Computed values

r²SCAN+rVV10 run on GeSb3O6 in P21, (012)-oriented surface finished: surface energy γ = 0.29 J/m^2
r2SCAN run on gallium selenide (Ga2Se5) in I4/m, (211)-oriented surface finished: surface energy γ = 0.26 J/m^2
r²SCAN+rVV10 run on Na2InAlSn4 in Cc, (11-3) surface (remark: may be polar) finished: surface energy γ = 0.67 J/m^2
r2SCAN run on Ni3Sn-type Ti3In, (0001)-oriented surface finished: surface energy γ = 1.86 J/m^2
r2SCAN run on thallium gold sulfide (TlAuS) in Cmce, (001)-oriented surface finished: surface energy γ = 0.10 J/m^2
r2SCAN run on PMW in Pa-3, (100)-oriented surface (remark: perhaps lowered by a distortion) finished: surface energy γ = 0.63 J/m^2
r2SCAN run on Bi4WO8Te in Ima2, (100)-oriented surface finished: surface energy γ = 0.43 J/m^2
r2SCAN run on TbPoF in P213, (211)-oriented surface (remark: may be polar) finished: surface energy γ = 0.62 J/m^2
PBEsol run on VRu3 in Pm-3m, (211) surface finished: surface energy γ = 3.03 J/m^2
r²SCAN+U run on strontium copper oxide (Sr5Cu2O8) in I4/mmm, (312)-oriented surface finished: surface energy γ = 1.03 J/m^2
r²SCAN+rVV10 run on Hg3Te2I2 in I213, (301) surface finished: surface energy γ = 0.30 J/m^2
r2SCAN run on KCo4Te4 in Amm2, (010) surface (remark: perhaps lowered by a distortion) finished: surface energy γ = 0.48 J/m^2
r2SCAN run on perovskite sodium metaantimonate, (101)-oriented surface (remark: may be polar) finished: surface energy γ = 1.56 J/m^2
r2SCAN run on lanthanum nickel phosphide (La2NiP2) in P63/mmc, (10-12)-oriented surface, non-spin-polarized finished: surface energy γ = 1.08 J/m^2
r2SCAN run on lutetium nickel carbide (LuNiC2) in Cm, (110)-oriented surface, non-spin-polarized finished: surface energy γ = 1.62 J/m^2
r2SCAN run on terbium iridium selenide (Tb6IrSe5) in C2/m, (11-1)-oriented surface finished: surface energy γ = 0.79 J/m^2
r²SCAN+U run on Cs7Cu7O12(O2)2 in C2/m, (11-2)-oriented surface finished: surface energy γ = 0.16 J/m^2
r2SCAN run on La3Cu3BiAs3 in R3c, (10-10) surface (remark: may be polar) finished: surface energy γ = 0.94 J/m^2
r2SCAN run on Hf2IrAl3 in Ama2, (110) surface finished: surface energy γ = 2.18 J/m^2
r²SCAN+rVV10 run on calcium bismuth telluride (Ca3BiTe2) in P-3m1, (12-32)-oriented surface finished: surface energy γ = 0.61 J/m^2
r²SCAN+rVV10 run on B2O3NH3 in P21, (010) surface finished: surface energy γ = 0.17 J/m^2
r²SCAN+rVV10 run on Cs3KNa2Y2(O2)F10 in C2/c, (001) surface finished: surface energy γ = 0.47 J/m^2
r2SCAN run on zinc orthosilicate phase III, (210)-oriented surface finished: surface energy γ = 0.82 J/m^2
r2SCAN run on calcium magnesium silicide (Ca3Mg6Si5) in P63/m, (11-22)-oriented surface (remark: may be polar) finished: surface energy γ = 0.96 J/m^2
r2SCAN run on Ba4Cu3Si20 in Pm-3n, (100) surface finished: surface energy γ = 1.04 J/m^2
r2SCAN run on La2Pd15Au2 intermetallic in R-3m, (11-20)-oriented surface finished: surface energy γ = 1.34 J/m^2
r2SCAN run on WMo2Tc3Al intermetallic in P4/nmm, (107)-oriented surface finished: surface energy γ = 2.90 J/m^2
r2SCAN run on dysprosium zinc titanium oxide (Dy2ZnTiO6) in Pm, (11-1)-oriented surface finished: surface energy γ = 0.97 J/m^2
r2SCAN run on CuIn4N4 in P-6m2, (0001) surface finished: surface energy γ = 0.48 J/m^2
r2SCAN run on lead molybdenum oxide (Pb3MoO6) in P-1, (10-2)-oriented surface finished: surface energy γ = 0.30 J/m^2
r²SCAN+rVV10 run on AgGaSi2P4 in Pc, (010)-oriented surface finished: surface energy γ = 0.90 J/m^2
r2SCAN run on calcium yttrium oxide (Ca4YO5) in I4/m, (310)-oriented surface finished: surface energy γ = 0.67 J/m^2